Calculations on an inhibitor layer of butanethiol (bound by BuSH + NH2* → C4H9S* + NH3) on α-cristobalite SiO2(101) with 4.9 NH2 per nm² (1.63 nm² cell, 0.6 molecules per nm²) with r²SCAN+rVV10 (remark: the slab has a lower form; this layer may not form) yield a mean surface-adsorbate S-Si bond length of 2.13 Å, a mean Bader charge summed over the atoms of a molecule's largest adsorbed fragment of -0.72 e and a change in the cell's dipole moment from the uninhibited surface (positive if its positive end points outward) of -0.21 e Å. With r²SCAN+rVV10, we obtain for a full inhibitor layer of butanethiol (bound by BuSH + NH2* → C4H9S* + NH3) on NH$_2$- and H-passivated Si(100)-(2×1) with one of each on every dimer and the NH$_2$ groups lined up on a single side of the row (1.18 nm² slab cell, inhibitor loading 3.4 molecules/nm²) (remark: this layer may not form) a mean surface-adsorbate S-Si bond length of 2.14 Å, a mean Bader charge summed over the atoms of a molecule's largest adsorbed fragment of -0.67 e and a change in the cell's dipole moment from the uninhibited surface (positive if its positive end points outward) of -0.28 e Å. With r²SCAN+rVV10, we obtain for a full inhibitor layer of methanethiol (bound by MeSH + NH2* → CH3S* + NH3) on a-Si$_3$N$_4$ surface bearing 4.3 NH$_2$ groups and 4.3 NH groups per nm² (1.16 nm² slab cell, inhibitor loading 3.4 molecules/nm²) (remark: one patch of a glass that a learned potential made; the slab has a lower form; this layer may not form) a mean surface-adsorbate S-Si bond length of 2.16 Å, a mean Bader charge summed over the atoms of a molecule's largest adsorbed fragment of -0.71 e and a change in the cell's dipole moment from the uninhibited surface (positive if its positive end points outward) of -0.47 e Å.